Simulation summary

| formula | symmetry | functional | result |
|---|---|---|---|
| Ce2PoO6 | P-3m1 | DFT-r2SCAN | in-plane (ab) hole effective mass 2.8 mₑ; m_h* along c 10 mₑ |
| KNaOsBr6 | P-31c | r²SCAN+rVV10 | in-plane (ab) hole effective mass 12 mₑ; m_h* along c 9.4 mₑ |
| Na2AlCrF8 | Cmmm | r²SCAN+U | a-axis hole effective mass 33 mₑ |
| Ba2Ni3Fe8Sb2O22 | C2/m | r²SCAN+U | a-axis hole effective mass 0.61 mₑ; hole effective mass along [010] 5.4 mₑ |
| La2I5 | P2_1/m | r²SCAN+rVV10 | hole effective mass along [010] 3.3 mₑ; hole effective mass at 2 degrees from the crystallographic c direction 36 mₑ |
| AgPtAuF6 | P-31c | DFT-r2SCAN | in-plane (ab) hole effective mass 3.3 mₑ; m_h* along c 2.4 mₑ |
| PbPa2NpO8 | I-4m2 | DFT-r2SCAN | in-plane (ab) hole effective mass 0.99 mₑ |
| Cu7P12S9Br7 | P63mc | DFT-r2SCAN | in-plane (ab) hole effective mass 5.4 mₑ; m_h* along c 1.7 mₑ |
| Rb3Tb2YO6 | C2/m | DFT-r2SCAN | effective mass of holes at 4° to the a-axis 1.9 mₑ; hole effective mass along [010] 2.2 mₑ; hole effective mass at 4° from the normal to the ab plane 3.5 mₑ |
| MnIn2Zr2S6 | C2/m | DFT-r2SCAN | hole effective mass at 3° from the normal to the ab plane 0.19 mₑ; effective mass of holes at 3° to the a-axis 0.64 mₑ; hole effective mass along [010] 2.2 mₑ |
| SrPaS3 | Pnma | DFT-r2SCAN | hole effective mass along [010] 11 mₑ; a-axis hole effective mass 13 mₑ |
| NaY(PO4)F | C2/m | DFT-r2SCAN | hole effective mass at 21° from the normal to the ab plane 4.1 mₑ; hole effective mass along [010] 13 mₑ; hole mass 10° off [10−1] 17 mₑ |